{"compound": "CH₃CH₂CH₂N(CH₃)CH₃ adsorbate on a Ni/Si-terminated NiSi(010) slab (bulk axes b < a < c)", "method": "detailed balance with unit sticking on rev-vdW-DF2", "remark": "this method missed its lab check on binding energies", "log10(kd/s⁻¹) for desorption at 200 °C": 5.3, "log10(kd/s⁻¹) for desorption at 300 °C": 7.5, "log10(kd/s⁻¹) for desorption at 400 °C": 9.0}
{"compound": "H2O adsorbed on Al/Ru-terminated RuAl(110)", "method": "detailed balance with unit sticking on r2SCAN+rVV10//rev-vdW-DF2", "remark": "the same calculation in rev-vdW-DF2 missed its lab check on binding energies; the slab's lower magnetic state isn't used", "log10(kd/s⁻¹) for desorption at 200 °C": 8.5, "log10(kd/s⁻¹) for desorption at 300 °C": 9.5, "log10(kd/s⁻¹) for desorption at 400 °C": 10.2}
{"compound": "atomic Cl adsorbed on Al-terminated Ni2Al3(10-11)", "method": "detailed balance with unit sticking on RPBE//rev-vdW-DF2", "remark": "the same calculation in rev-vdW-DF2 missed its lab check on binding energies", "log10(kd/s⁻¹) for desorption at 200 °C": -27.9, "log10(kd/s⁻¹) for desorption at 300 °C": -20.6, "log10(kd/s⁻¹) for desorption at 400 °C": -15.4}
{"compound": "Al(N(CH3)2)2(acac) adsorbed on Al/Cu-terminated η2-CuAl(001) (axes b < c < a)", "system": "acac: acetylacetonate", "method": "detailed balance with unit sticking on r2SCAN+rVV10//rev-vdW-DF2", "remark": "the same calculation in rev-vdW-DF2 missed its lab check on binding energies", "log10(kd/s⁻¹) for desorption at 200 °C": -13.7, "log10(kd/s⁻¹) for desorption at 300 °C": -7.5, "log10(kd/s⁻¹) for desorption at 400 °C": -3.2}
{"compound": "BF₃ adsorbate on Ir(100)", "method": "detailed balance with unit sticking on optB88-vdW//rev-vdW-DF2", "remark": "the same calculation in rev-vdW-DF2 missed its lab check on binding energies", "log10(kd/s⁻¹) for desorption at 200 °C": 12.2, "log10(kd/s⁻¹) for desorption at 300 °C": 12.4, "log10(kd/s⁻¹) for desorption at 400 °C": 12.6}
{"compound": "C₆H₆ adsorbed on tetragonal MoSi₂(110) with mixed Mo/Si termination", "method": "detailed balance with unit sticking on optB88-vdW//rev-vdW-DF2", "remark": "the same calculation in rev-vdW-DF2 missed its lab check on binding energies", "log10(kd/s⁻¹) for desorption at 200 °C": 7.3, "log10(kd/s⁻¹) for desorption at 300 °C": 8.6, "log10(kd/s⁻¹) for desorption at 400 °C": 9.6}
{"compound": "adsorbed HI on the Al-terminated ZrAl₃(110) slab in the D0₂₃ structure", "method": "detailed balance with unit sticking on r2SCAN+rVV10//rev-vdW-DF2", "remark": "the same calculation in rev-vdW-DF2 missed its lab check on binding energies; some starts fell apart, so it may be short-lived", "log10(kd/s⁻¹) for desorption at 200 °C": 11.0, "log10(kd/s⁻¹) for desorption at 300 °C": 11.6, "log10(kd/s⁻¹) for desorption at 400 °C": 12.0}
{"compound": "MeCpH on Rh(100)", "system": "MeCpH: 1-methylcyclopentadiene", "method": "detailed balance with unit sticking on r2SCAN+rVV10//rev-vdW-DF2", "remark": "the same calculation in rev-vdW-DF2 missed its lab check on binding energies", "log10(kd/s⁻¹) for desorption at 200 °C": -14.4, "log10(kd/s⁻¹) for desorption at 300 °C": -8.6, "log10(kd/s⁻¹) for desorption at 400 °C": -4.7}
{"compound": "Al(Me-amd)(CH₃)₂ adsorbed on Co(0001)", "system": "Me-amd: N,N'-dimethylacetamidinate", "method": "detailed balance with unit sticking on r2SCAN+rVV10//rev-vdW-DF2", "remark": "the same calculation in rev-vdW-DF2 missed its lab check on binding energies", "log10(kd/s⁻¹) for desorption at 200 °C": 1.0}
{"compound": "Al(N(CH3)2)I2 adsorbed on Al/Cu-terminated θ-CuAl2(101)", "method": "detailed balance with unit sticking on rev-vdW-DF2", "remark": "this method missed its lab check on binding energies", "log10(kd/s⁻¹) for desorption at 200 °C": -5.3, "log10(kd/s⁻¹) for desorption at 300 °C": -1.2, "log10(kd/s⁻¹) for desorption at 400 °C": 1.7}
{"compound": "C2H2 adsorbed on Al-terminated NiAl(100)", "method": "detailed balance with unit sticking on r2SCAN+rVV10//rev-vdW-DF2", "remark": "the same calculation in rev-vdW-DF2 missed its lab check on binding energies", "log10(kd/s⁻¹) for desorption at 200 °C": -16.8, "log10(kd/s⁻¹) for desorption at 300 °C": -10.9, "log10(kd/s⁻¹) for desorption at 400 °C": -6.8}
{"compound": "Al(Me-amd)(CH₃)₂ adsorbed on Ru(0001)", "system": "Me-amd: N,N'-dimethylacetamidinate", "method": "detailed balance with unit sticking on r2SCAN+rVV10//rev-vdW-DF2", "remark": "the same calculation in rev-vdW-DF2 missed its lab check on binding energies; a bond is so stretched that an adsorbate may be little more than its pieces; some starts fell apart, so it may be short-lived", "log10(kd/s⁻¹) for desorption at 400 °C": -2.1}